[r²SCAN+rVV10] rearranged fluorinated m-ZrO2(-111) with surface F, after HF adsorption to a coverage of 4.5 nm⁻², 1.33 nm² cell (remark: a rebuilt layer, which a real surface needn't reach): mean QTAIM (Bader) atomic charge in the starting surface, surface Zr subsequently bonded to 1 added F = 2.70 e, mean Bader charge of surface Zr bonded to 1 added F, after modification = 2.79 e, average bond length d_avg of unbroken back bonds to F and O (pre-modification, surface Zr that bonds to 1 added F) = 2.155 Å, mean interatomic distance along the retained back-bonds between surface Zr bound to 1 newly introduced F and its F and O neighbours, following modification = 2.176 Å
[r²SCAN+rVV10] hydroxylated wurtzite ZnO(0001), with 5.6 bridging OH per nm², after adsorbing 5.5 HCl per nm², 1.08 nm² cell (remark: a rebuilt layer, which a real surface needn't reach; the polar slab has an unscreened field): mean QTAIM (Bader) atomic charge in the starting surface, surface O subsequently bonded to 1 added H = -1.25 e, mean Bader charge of surface O bonded to 1 added H, after modification = -1.23 e, initial mean bond distance to back-bonded Zn neighbours, intact bonds, for surface O that takes up 1 added H = 2.167 Å, post-modification average O–Zn back-bond distance (unbroken bonds) at surface O sites with 1 added H = 1.999 Å
[r²SCAN+rVV10] AlN(10-10), with one F on each top Al and one H on each top N, after adsorbing 8.6 HF per nm², 0.93 nm² cell (remark: a rebuilt layer, which a real surface needn't reach): average Bader charge before modification on lifted surface Al bonded to 2 added F = 2.53 e, mean Bader charge of lifted surface Al bonded to 2 F from the added atoms, after modification = 2.62 e, avg. Al–N backbond length, pre-modification (only bonds left intact, raised surface Al with 2 added F attached) = 1.893 Å, avg. Al–N backbond length, post-modification (intact bonds only, raised surface Al with 2 added F attached) = 1.987 Å
[r²SCAN+rVV10] α-quartz SiO2(0001) with an initial geminal silanol density of 9.7 OH nm⁻², following HF adsorption at 1.4 nm⁻², 1.44 nm² cell: average Bader charge before modification on lifted surface O bonded to 1 added H = -1.50 e, mean Bader charge of lifted surface O bonded to 1 H from the added atoms, after modification = -1.19 e
[r²SCAN+rVV10] amorphous HfO2, initial OH coverage 6.7 nm⁻², adsorbed HCl amount 3.3 nm⁻², 1.20 nm² cell (remark: a rebuilt layer, which a real surface needn't reach; one patch of a glass that a learned potential made): mean QTAIM (Bader) atomic charge in the starting surface, surface O subsequently bonded to 1 added H = -1.27 e, mean Bader charge of surface O bonded to 1 added H, after modification = -1.25 e, initial mean bond distance to back-bonded Hf neighbours, intact bonds, for surface O that takes up 1 added H = 2.156 Å, post-modification average O–Hf back-bond distance (unbroken bonds) at surface O sites with 1 added H = 2.412 Å
[r²SCAN+rVV10] Cu(100) + 15.8 H/nm² (adsorbed on the bare surface), 1.01 nm² cell (remark: a rebuilt layer, which a real surface needn't reach): mean QTAIM (Bader) atomic charge in the starting surface, surface Cu subsequently bonded to 3 added H = -0.02 e, mean Bader charge of surface Cu bonded to 3 added H, after modification = 0.29 e, average backbond length to Cu before the modification for surface Cu bound to 3 of the added H (intact backbonds only) = 2.501 Å, mean bond distance from surface Cu carrying 3 added H to its back-bonded Cu neighbors, intact bonds, after modification = 2.589 Å
[r²SCAN+rVV10] initially bare β-Si3N4(10-10), after adsorbing 9.1 Cl per nm², 1.32 nm² cell (remark: a rebuilt layer, which a real surface needn't reach): mean QTAIM (Bader) atomic charge in the starting surface, surface Si subsequently bonded to 1 added Cl = 3.12 e, mean Bader charge of surface Si bonded to 1 added Cl, after modification = 3.18 e, initial mean bond distance to back-bonded N neighbours, intact bonds, for surface Si that takes up 1 added Cl = 1.666 Å, post-modification average Si–N back-bond distance (unbroken bonds) at surface Si sites with 1 added Cl = 1.728 Å
[r²SCAN+rVV10] Si(100)-(2×1), with one Cl on each dimer atom, after replacing 3.4 Cl per nm² by F, 1.18 nm² cell: mean QTAIM (Bader) atomic charge in the starting surface, surface Si subsequently bonded to 1 added F = 0.74 e, mean Bader charge of surface Si bonded to 1 added F, after modification = 0.91 e, average backbond length to Si before the modification for surface Si bound to 1 of the added F (intact backbonds only) = 2.377 Å, mean bond distance from surface Si carrying 1 added F to its back-bonded Si neighbors, intact bonds, after modification = 2.378 Å
[r²SCAN+rVV10] TiN(100) surface carrying 22.4 adsorbed fluorine atoms per nm², with no adsorbates beforehand, 0.71 nm² cell (remark: a rebuilt layer, which a real surface needn't reach; the slab may be too thin): mean QTAIM (Bader) atomic charge in the starting surface, surface Ti subsequently bonded to 1 added F = 1.83 e, mean Bader charge of surface Ti bonded to 1 added F, after modification = 2.05 e, initial mean bond distance to back-bonded N neighbours, intact bonds, for surface Ti that takes up 1 added F = 2.102 Å, post-modification average Ti–N back-bond distance (unbroken bonds) at surface Ti sites with 1 added F = 2.103 Å
[r²SCAN+rVV10] fluorinated MgO(111), with 13.1 bridging F per nm², after replacing 2.2 O per nm² by 2 F each, 0.92 nm² cell (remark: a rebuilt layer, which a real surface needn't reach): mean QTAIM (Bader) atomic charge in the starting surface, surface Mg subsequently bonded to 1 added F = 1.75 e, mean Bader charge of surface Mg bonded to 1 added F, after modification = 1.76 e, average bond length d_avg of unbroken back bonds to F and O (pre-modification, surface Mg that bonds to 1 added F) = 2.072 Å, mean interatomic distance along the retained back-bonds between surface Mg bound to 1 newly introduced F and its F and O neighbours, following modification = 2.065 Å
[r²SCAN+rVV10] HF-adsorbed anatase TiO2(101) (2.6 HF/nm², initially bare), 1.16 nm² cell: mean QTAIM (Bader) atomic charge in the starting surface, surface Ti subsequently bonded to 1 added F = 2.30 e, mean Bader charge of surface Ti bonded to 1 added F, after modification = 2.42 e, initial mean bond distance to back-bonded O neighbours, intact bonds, for surface Ti that takes up 1 added F = 1.912 Å, post-modification average Ti–O back-bond distance (unbroken bonds) at surface Ti sites with 1 added F = 1.976 Å
[r²SCAN+rVV10] initially bare α-Al2O3(0001), after adsorbing 2.9 HCl per nm², 1.37 nm² cell: mean QTAIM (Bader) atomic charge in the starting surface, surface Al subsequently bonded to 1 added Cl = 2.55 e, mean Bader charge of surface Al bonded to 1 added Cl, after modification = 2.56 e, initial mean bond distance to back-bonded O neighbours, intact bonds, for surface Al that takes up 1 added Cl = 1.687 Å, post-modification average Al–O back-bond distance (unbroken bonds) at surface Al sites with 1 added Cl = 1.786 Å
[r²SCAN+rVV10] structurally rearranged OH-functionalized amorphous InGaZnO4 surface following OH-to-Br ligand exchange at 3.4 nm⁻², 1.16 nm² cell (remark: a rebuilt layer, which a real surface needn't reach; one patch of a glass that a learned potential made): mean QTAIM (Bader) atomic charge in the starting surface, surface Zn subsequently bonded to 1 added Br = 1.33 e, mean Bader charge of surface Zn bonded to 1 added Br, after modification = 1.24 e, initial mean bond distance to back-bonded O neighbours, intact bonds, for surface Zn that takes up 1 added Br = 1.977 Å, post-modification average Zn–O back-bond distance (unbroken bonds) at surface Zn sites with 1 added Br = 1.947 Å
[r²SCAN+rVV10] Mo(110) + 28.6 F/nm² (adsorbed on the bare surface), 0.84 nm² cell (remark: a rebuilt layer, which a real surface needn't reach): average Bader charge before modification on lifted surface Mo bonded to 4 added F = -0.07 e, mean Bader charge of lifted surface Mo bonded to 4 F from the added atoms, after modification = 1.90 e, ⟨d_Mo–Mo⟩ of intact back bonds prior to surface modification (lifted surface Mo bearing 4 added F) = 2.723 Å, mean interatomic distance r(Mo–Mo) in the intact back bonds once the surface is modified, for a lifted surface Mo with 4 added F attached = 2.213 Å
[r²SCAN+rVV10] Al(111) + 1.2 I/nm² (adsorbed on the bare surface), 0.83 nm² cell: mean QTAIM (Bader) atomic charge in the starting surface, surface Al subsequently bonded to 1 added I = 0.01 e, mean Bader charge of surface Al bonded to 1 added I, after modification = 0.26 e, average backbond length to Al before the modification for surface Al bound to 1 of the added I (intact backbonds only) = 2.833 Å, mean bond distance from surface Al carrying 1 added I to its back-bonded Al neighbors, intact bonds, after modification = 2.861 Å
[r²SCAN+rVV10] a rearranged form of fluorinated β-Ga2O3(010), with terminal F and bridging F, after adsorbing 0.7 HF per nm², 1.37 nm² cell (remark: a rebuilt layer, which a real surface needn't reach): mean QTAIM (Bader) atomic charge in the starting surface, surface Ga subsequently bonded to 1 added F = 2.08 e, mean Bader charge of surface Ga bonded to 1 added F, after modification = 2.12 e, average bond length d_avg of unbroken back bonds to F and O (pre-modification, surface Ga that bonds to 1 added F) = 1.961 Å, mean interatomic distance along the retained back-bonds between surface Ga bound to 1 newly introduced F and its F and O neighbours, following modification = 2.095 Å